DFT results

Within r²SCAN, TaNbGe in Pnma is found to have a DOS at the Fermi level (SOC included) of 0.31 per eV per atom.

BaNiSb in P213 was studied in r2SCAN+rVV10, where its DOS at the Fermi level (SOC included) equals 0.47 per eV per atom.

Within r2SCAN+rVV10, CeNa2Se4Th in P2/m is found to have a DOS at the Fermi level (SOC included) of 0.59 per eV per atom.

Au4InPd in C2/m was studied in r²SCAN, where its DOS at the Fermi level (SOC included) equals 0.30 per eV per atom.

HfNiPd6 in P4/mmm was studied in r²SCAN, where its DOS at the Fermi level (SOC included) equals 0.59 per eV per atom.

Within r2SCAN+rVV10, YMgSb in I4/mmm is found to have a DOS at the Fermi level (SOC included) of 0.34 per eV per atom.

RhTa2Ti in P4mm was studied in r²SCAN, where its DOS at the Fermi level (SOC included) equals 0.56 per eV per atom and its E_coh (SOC) equals 6.62 eV atom⁻¹.

WMo7 in R-3m was studied in r²SCAN, where its DOS at the Fermi level (SOC included) equals 0.50 per eV per atom.

LaSSbZn in R-3m was studied in r2SCAN+rVV10, where its DOS at the Fermi level (SOC included) equals 0.008 per eV per atom.

Within r2SCAN+rVV10, K4Pu3Se8Zr in R-3m is found to have a DOS at the Fermi level (SOC included) of 0.85 per eV per atom.

Within r²SCAN, TiCoPtIn in F-43m is found to have a DOS at the Fermi level (SOC included) of 0.24 per eV per atom.

Within r²SCAN, CuIr2La2 in C2/c is found to have a DOS at the Fermi level (SOC included) of 0.54 per eV per atom and an E_coh (SOC) of 5.46 eV atom⁻¹.